At the HSE06 level, PdSrO3 in P6_322 shows an atomic volume of 15.2 Å^3/atom.

At the TASK level, SnNaAs in P3m1 shows a mh* (harmonic average over directions) of 0.485 m0.